First-principles data

Compound & Symmetry & System & Functional & Remark & Result \\
\hline
monoclinic F$_3$Nb$_2$O$_2$ & C2/c & point defect N$_{\mathrm{O}}$, 1 in every 8 substituted & GGA-PBEsol & - & density of states within about 0.4 eV of the Fermi level 0.341 states/eV per atom \\
Ni$_3$Sc$_2$Y & - & (110) thin film, thickness ≈ 9 Å, Hf substituted for the outermost Sc & HSE06 hybrid DFT & - & calculated band gap 0.00 eV \\
cubic AlPdTiZn & F$\bar{4}$3m & point defect V$_{\mathrm{Al}}^{0}$, pure-element reservoirs, 32-atom supercell & r²SCAN+SOC & - & formation energy 1.45 eV \\
triclinic Ni$_5$Sb$_2$ & P$\bar{1}$ & - & OFR2 & - & density of states within about 0.4 eV of the Fermi level 0.761 states/eV per atom \\
orthorhombic Cu$_3$Ga$_8$Pd$_2$ & Cmmm & point defect Zn$_{\mathrm{Ga}}$ (next to 4 Cu, 4 Ga and 2 Pd), 1 in every 16 substituted & SOGGA & - & density of states within about 0.4 eV of the Fermi level 0.314 states/eV per atom \\
CdZn3S2Se2 & Cm & (010) surface, 7.9 Å film & HSE06 hybrid DFT & - & calculated smallest direct gap 2.954 eV \\
AuRh$_2$Y$_4$ & - & (10$\bar{1}$1) thin film, ca. 12 Å thick, in the ordered crystal's own setting & HSE06 hybrid DFT & - & density of states within about 0.2 eV of the Fermi level 0.625 states/eV per atom \\
tetragonal Al$_7$GaPd$_8$ & I4/mmm & close dopant pair & vdW-DF2 & - & density of states within about 0.4 eV of the Fermi level 0.338 states/eV per atom \\
orthorhombic Ga$_6$Ni$_5$(001) surface & Immm & 17.8 Å thin film & HSE06 hybrid DFT & - & density of states within about 0.2 eV of the Fermi level 0.306 states/eV per atom \\
orthorhombic CGeSi$_5$Sn & P222 & - & rSCAN & - & density of states within about 0.4 eV of the Fermi level 0.141 states/eV per atom \\
triclinic AlBa$_3$O$_8$SSb$_2$ & P$\bar{1}$ & close dopant pair & r²SCAN+SOC & doubtful: it includes the strain energy of another functional's geometry & interaction energy of the pair (negative for attraction) -0.745 eV \\
trigonal HfN$_6$Nb$_3$V$_2$ & P3m1 & point defect Zr$_{\mathrm{Hf}}$, 1 in every 4 substituted & r²SCAN+SOC & - & density of states within about 0.4 eV of the Fermi level 0.312 states/eV per atom \\